compound & case & method & IAO net charge q(Ti) [e] & ligand IAO charge, citrate [e] & hydroxide ligand IAO charge [e] & ⟨q$_{IAO}$⟩ of the H₂O ligands [e] & most positive H atomic charge (IAO) [e] & Ti atomic spin density \\
\hline
water-solvated [Ti(C$_{6}$H$_{6}$O$_{7}$)(OH)(H$_{2}$O)$_{2}$] complex & distorted octahedral, doublet, ligand bound by 1 alcohol OH and 2 carboxyl O, protonated at carboxyl O and coordinated alcohol O; ligand, in any protonation state: citrate & ωB97M-V/SMD//B3LYP-D4 with no outer waters & 1.35 & -1.30 & -0.42 & 0.18 & 0.441 & 0.98 \\